Calculated properties

Crystal & System & Method & Remark & Result \\
\hline
InGaZnO$_4$ in a low-density amorphous state at 4.75 g/cm³ & O atom (bonded to 2 Ga and 1 Zn; 2.99 Å from the defect) at an O vacancy holding one H (charge -1; as H on metal; the missing O was bonded to 1 In, 1 Ga and 1 Zn; nearest metals In at 2.0 Å, Zn at 2.0 Å, Ga at 2.0 Å, Ga at 3.0 Å and Zn at 3.7 Å) & DFT-r2SCAN & not checked against measurements; a learned potential made the glass; it may ionize in a larger cell; metals trap two of the electrons, and in HSE06 such forms are almost never as stable as charge +1; without the cell's charged background, about 0.2 eV higher per unit of positive charge; with the core hole its sign may differ & initial-state O 1s binding-energy shift (relative to its element's mean in the defect-free film) 0.17 eV; initial-state O 1s binding-energy shift (relative to the same atom without the defect) -0.07 eV \\
amorphous oxide with a metal composition of In:Ga:Zn = 2:1:1 & O atom (bonded to 2 In and 1 Ga; 3.73 Å from the defect) at an O vacancy (charge 0; the missing O was bonded to 2 In and 1 Ga; nearest metals Ga at 1.6 Å, In at 1.9 Å, In at 2.6 Å, Zn at 2.7 Å and Zn at 2.9 Å) & DFT-r2SCAN & not checked against measurements; a learned potential made the glass; with the core hole its sign may differ & initial-state O 1s binding-energy shift (relative to its element's mean in the defect-free film) 0.21 eV; initial-state O 1s binding-energy shift (relative to the same atom without the defect) 0.05 eV \\
amorphous oxide with a metal composition of In:Ga:Zn = 2:2:1 & O atom (neighbours Ga at 1.81 Å (which has 4 O), Zn at 2.00 Å (5 O), In at 2.15 Å (6 O), In at 2.51 Å (6 O)), undefected host, quenched structure no. 8 & DFT-r2SCAN & not checked against measurements; a learned potential made the glass & initial-state O 1s binding-energy shift (relative to its element's mean in the defect-free film) -0.13 eV \\
amorphous In-Zn oxide (In:Zn = 1:3) & O atom (bonded to 1 In and 3 Zn; 2.70 Å from the defect) at interstitial H (charge -1; as a hydroxyl; nearest metals Zn at 2.0 Å, Zn at 2.2 Å, Zn at 2.6 Å, In at 2.6 Å and Zn at 2.7 Å) & DFT-r2SCAN & not checked against measurements; a learned potential made the glass; it may ionize in a larger cell; metals trap two of the electrons, and in HSE06 such forms are almost never as stable as charge +1; without the cell's charged background, about 0.2 eV higher per unit of positive charge; with the core hole its sign may differ & initial-state O 1s binding-energy shift (relative to its element's mean in the defect-free film) -0.01 eV; initial-state O 1s binding-energy shift (relative to the same atom without the defect) -0.06 eV \\
amorphous Ga2O3 & O atom (bonded to 3 Ga; 3.97 Å from the defect) at an O vacancy holding two H (charge 0; as two H on metals; the missing O was bonded to 3 Ga; nearest metals Ga at 1.7 Å, Ga at 1.9 Å, Ga at 2.1 Å, Ga at 2.9 Å and Ga at 3.2 Å) & DFT-r2SCAN & not checked against measurements; a learned potential made the glass; with the core hole its sign may differ & initial-state O 1s binding-energy shift (relative to its element's mean in the defect-free film) -0.23 eV; initial-state O 1s binding-energy shift (relative to the same atom without the defect) -0.04 eV \\
amorphous oxide with a metal composition of In:Ga:Zn = 2:1:2 & O atom (bonded to 3 In and 1 Zn; 2.68 Å from the defect) at interstitial H (charge -1; as H on metal; nearest metals In at 1.9 Å, In at 2.0 Å, Zn at 3.1 Å, Zn at 3.2 Å and In at 3.3 Å) & DFT-r2SCAN & not checked against measurements; a learned potential made the glass; the structure isn't a minimum in HSE06; usually not the lowest form at this charge; without the cell's charged background, about 0.2 eV higher per unit of positive charge; with the core hole its sign may differ & initial-state O 1s binding-energy shift (relative to its element's mean in the defect-free film) -0.11 eV; initial-state O 1s binding-energy shift (relative to the same atom without the defect) -0.03 eV \\
amorphous oxide with a metal composition of In:Ga:Zn = 5:1:3 & O atom (bonded to 2 In, 1 Ga and 1 Zn; 3.39 Å from the defect) at interstitial H (charge -1; as a hydroxyl; nearest metals Zn at 2.4 Å, In at 2.6 Å, In at 2.7 Å, In at 2.7 Å and In at 2.8 Å) & DFT-r2SCAN & not checked against measurements; a learned potential made the glass; it may ionize in a larger cell; metals trap two of the electrons, and in HSE06 such forms are almost never as stable as charge +1; without the cell's charged background, about 0.2 eV higher per unit of positive charge; with the core hole its sign may differ & initial-state O 1s binding-energy shift (relative to its element's mean in the defect-free film) 0.04 eV; initial-state O 1s binding-energy shift (relative to the same atom without the defect) -0.34 eV \\
amorphous oxide with a metal composition of In:Ga:Zn = 1:4:1 & O atom (bonded to 3 Ga; 2.95 Å from the defect) at an O vacancy holding one H (charge -1; as H on metal; the missing O was bonded to 3 Ga; nearest metals Ga at 1.8 Å, Ga at 2.0 Å, Ga at 2.3 Å, In at 2.8 Å and Ga at 2.9 Å) & DFT-r2SCAN & not checked against measurements; a learned potential made the glass; metals trap two of the electrons, and in HSE06 such forms are almost never as stable as charge +1; includes a lasting rearrangement of the glass; without the cell's charged background, about 0.2 eV higher per unit of positive charge; with the core hole its sign may differ & initial-state O 1s binding-energy shift (relative to its element's mean in the defect-free film) 0.14 eV; initial-state O 1s binding-energy shift (relative to the same atom without the defect) 0.19 eV \\
In-Zn-O in the amorphous phase (In:Zn at. ratio 1:2) & O atom (bonded to 1 In and 2 Zn; 3.97 Å from the defect) at an O vacancy holding one H (charge -1; as H on metal; the missing O was bonded to 1 In and 2 Zn; nearest metals Zn at 1.8 Å, Zn at 2.0 Å, In at 2.2 Å, In at 3.2 Å and Zn at 3.3 Å) & DFT-r2SCAN & not checked against measurements; a learned potential made the glass; it may ionize in a larger cell; metals trap two of the electrons, and in HSE06 such forms are almost never as stable as charge +1; without the cell's charged background, about 0.2 eV higher per unit of positive charge; with the core hole its sign may differ & initial-state O 1s binding-energy shift (relative to its element's mean in the defect-free film) 0.35 eV; initial-state O 1s binding-energy shift (relative to the same atom without the defect) 0.04 eV \\
amorphous oxide with a metal composition of In:Ga:Zn = 1:3:6 & O atom (bonded to 2 Ga and 1 Zn; 3.04 Å from the defect) at an O vacancy holding two H (charge 0; as two H on metals; the missing O was bonded to 1 Ga and 3 Zn; nearest metals Ga at 1.9 Å, Zn at 2.0 Å, Zn at 2.0 Å, Zn at 2.3 Å and Ga at 3.4 Å) & DFT-r2SCAN & not checked against measurements; a learned potential made the glass; with the core hole its sign may differ & initial-state O 1s binding-energy shift (relative to its element's mean in the defect-free film) 0.27 eV; initial-state O 1s binding-energy shift (relative to the same atom without the defect) 0.00 eV \\
Ga-Zn-O in the amorphous phase (Ga:Zn at. ratio 5:1) & O atom (bonded to 3 Ga; to 4 Ga without the defect; 2.36 Å from the defect) at an O vacancy holding one H (charge -1; as H on metal; the missing O was bonded to 3 Ga; nearest metals Ga at 1.3 Å, Ga at 2.0 Å, Ga at 2.4 Å, Ga at 3.0 Å and Ga at 3.5 Å) & DFT-r2SCAN & not checked against measurements; a learned potential made the glass; metals trap two of the electrons, and in HSE06 such forms are almost never as stable as charge +1; without the cell's charged background, about 0.2 eV higher per unit of positive charge; with the core hole its sign may differ & initial-state O 1s binding-energy shift (relative to its element's mean in the defect-free film) -0.16 eV; initial-state O 1s binding-energy shift (relative to the same atom without the defect) -0.43 eV \\
amorphous Ga-Zn oxide (Ga:Zn = 1:1) & O atom (bonded to 2 Ga and 2 Zn; to 2 Ga and 1 Zn without the defect; 3.07 Å from the defect) at an O vacancy (charge +2; the missing O was bonded to 2 Ga and 1 Zn; nearest metals Ga at 1.9 Å, Ga at 2.0 Å, Zn at 2.2 Å, Zn at 3.1 Å and Ga at 3.2 Å) & DFT-r2SCAN & not checked against measurements; a learned potential made the glass; without the cell's charged background, about 0.2 eV higher per unit of positive charge; with the core hole its sign may differ & initial-state O 1s binding-energy shift (relative to its element's mean in the defect-free film) 0.88 eV; initial-state O 1s binding-energy shift (relative to the same atom without the defect) 0.33 eV \\
amorphous oxide with a metal composition of In:Ga:Zn = 1:2:1 & O atom (bonded to 2 Ga and 2 Zn; 2.86 Å from the defect) at an O vacancy holding two H (charge +2; as one H on metal and a hydroxyl; the missing O was bonded to 1 In, 2 Ga and 1 Zn; nearest metals Ga at 1.7 Å, Ga at 2.2 Å, In at 2.4 Å, Zn at 2.5 Å and Zn at 3.6 Å) & DFT-r2SCAN & not checked against measurements; a learned potential made the glass; without the cell's charged background, about 0.2 eV higher per unit of positive charge; with the core hole its sign may differ & initial-state O 1s binding-energy shift (relative to its element's mean in the defect-free film) -0.21 eV; initial-state O 1s binding-energy shift (relative to the same atom without the defect) -0.22 eV \\
amorphous oxide with a metal composition of In:Ga:Zn = 1:1:2 & O atom (bonded to 3 In and 1 Zn; 2.87 Å from the defect) at an O vacancy holding two H (charge +2; as one H on metal and a hydroxyl; the missing O was bonded to 2 In and 2 Zn; nearest metals Zn at 1.8 Å, In at 2.1 Å, In at 2.4 Å, Zn at 3.0 Å and Ga at 3.4 Å) & DFT-r2SCAN & not checked against measurements; a learned potential made the glass; without the cell's charged background, about 0.2 eV higher per unit of positive charge; with the core hole its sign may differ & initial-state O 1s binding-energy shift (relative to its element's mean in the defect-free film) 0.57 eV; initial-state O 1s binding-energy shift (relative to the same atom without the defect) 0.31 eV \\
amorphous oxide with a metal composition of In:Ga:Zn = 2:3:1 & O atom (bonded to 2 In and 2 Ga; 3.99 Å from the defect) at an O vacancy (charge 0; the missing O was bonded to 2 In and 1 Ga; nearest metals In at 2.2 Å, In at 2.3 Å, Ga at 2.9 Å, In at 3.0 Å and Zn at 3.4 Å) & DFT-r2SCAN & not checked against measurements; a learned potential made the glass; it may ionize in a larger cell; with the core hole its sign may differ & initial-state O 1s binding-energy shift (relative to its element's mean in the defect-free film) 0.35 eV; initial-state O 1s binding-energy shift (relative to the same atom without the defect) 0.14 eV \\
amorphous oxide with a metal composition of In:Ga:Zn = 3:1:2 & O atom (bonded to 2 In and 1 Zn; 3.21 Å from the defect) at an O vacancy holding one H (charge +1; as H on metal; the missing O was bonded to 3 In; nearest metals In at 2.0 Å, In at 2.0 Å, In at 2.2 Å, Ga at 3.5 Å and Zn at 3.7 Å) & DFT-r2SCAN & not checked against measurements; a learned potential made the glass; without the cell's charged background, about 0.2 eV higher per unit of positive charge; with the core hole its sign may differ & initial-state O 1s binding-energy shift (relative to its element's mean in the defect-free film) -0.10 eV; initial-state O 1s binding-energy shift (relative to the same atom without the defect) 0.17 eV \\
amorphous oxide with a metal composition of In:Ga:Zn = 1:1:4 & O atom (bonded to 1 In, 1 Ga and 2 Zn; 3.66 Å from the defect) at interstitial H (charge -1; as a hydroxyl; nearest metals Zn at 2.4 Å, Zn at 2.5 Å, Ga at 2.5 Å, Ga at 2.8 Å and In at 3.2 Å) & DFT-r2SCAN & not checked against measurements; a learned potential made the glass; it may ionize in a larger cell; metals trap two of the electrons, and in HSE06 such forms are almost never as stable as charge +1; includes a lasting rearrangement of the glass; without the cell's charged background, about 0.2 eV higher per unit of positive charge; with the core hole its sign may differ & initial-state O 1s binding-energy shift (relative to its element's mean in the defect-free film) 0.06 eV; initial-state O 1s binding-energy shift (relative to the same atom without the defect) -0.04 eV \\
In-Ga-O in the amorphous phase (In:Ga at. ratio 2:1) & O atom (bonded to 1 In and 2 Ga; 2.60 Å from the defect) at interstitial H (charge -1; as H on metal; nearest metals In at 1.9 Å, In at 1.9 Å, Ga at 2.5 Å, Ga at 2.6 Å and In at 3.2 Å) & DFT-r2SCAN & not checked against measurements; a learned potential made the glass; usually not the lowest form at this charge; includes a lasting rearrangement of the glass; without the cell's charged background, about 0.2 eV higher per unit of positive charge; with the core hole its sign may differ & initial-state O 1s binding-energy shift (relative to its element's mean in the defect-free film) 0.18 eV; initial-state O 1s binding-energy shift (relative to the same atom without the defect) -0.03 eV \\